Compound	Space group	Functional	Calculated VBM–CBM gap [eV]
Hf$_3$ZrSe$_5$Te$_3$	P3m1	MS2	0.00